Simulation summary

Crystal & Space group & Case & Functional & Calculated widest gap near the Fermi level [eV] & Calculated gap between filled and empty levels [eV] \\
\hline
Ba2LaCu5S6 & C2/m & neutral S vacancy (V_S) (3-fold site), 42-atom cell & HSE06 & 1.518 & 1.518 \\
ordered Cd0.375Hg0.375Zn0.25Se & Cmm2 & P-for-Se substitution (P_Se) (next to 2 Cd, 1 Hg and 1 Zn), 1 in 16 & HSE06 & 0.900 & 0.000 \\